N + O system (two neutral atoms in free space), lowest electronic state obtained, classical binary collision, repulsive part of the potential only, energy in the centre-of-mass frame; scalar-relativistic PBE0 (remark: not checked against measurements); momentum-transfer cross section (at 100 eV): 1.14 Å²; momentum-transfer cross section (at 300 eV): 0.656 Å²; momentum-transfer cross section (at 1000 eV): 0.264 Å²; momentum-transfer cross section (at 3000 eV): 0.0883 Å²
reaction Rh(hfac)(CO)2* + O* → Rh(CO)2* + CF3C(O)2CHC(CF3)O* on Rh(211), hfac: hexafluoroacetylacetonate; rev-vdW-DF2 (remark: this method puts whole depositions too far uphill); reaction energy (each species adsorbed separately): 0.34 eV